(111) cleavage through a layer of interstitial F in Al in Fm-3m (F coverage 3.63 atoms nm⁻² or 1 per 4 primitive 1×1 cells of the plane, no net cell charge, cut through a 2.30 Å interlayer gap, F embedded in the bulk before separation) was studied in r²SCAN (remark: estimated from the stress that remains), where its out-of-plane expansion at the sheet equals 0.39 angstrom.